low-density a-InGaZnO$_{4}$ model with ρ = 5.53 g·cm⁻³, O atom (bonded to 2 In and 1 Zn; to 2 In and 2 Zn without the defect; 2.99 Å from the defect) at an O vacancy (charge +2; the missing O was bonded to 1 In and 2 Ga; nearest metals In at 2.3 Å, Ga at 2.5 Å, Zn at 2.9 Å, Ga at 3.1 Å and Ga at 3.5 Å)
functional: LAK on r2SCAN geometries
remark: such values missed their lab check; a learned potential made the glass
C_Q(¹⁷O): -4.84 MHz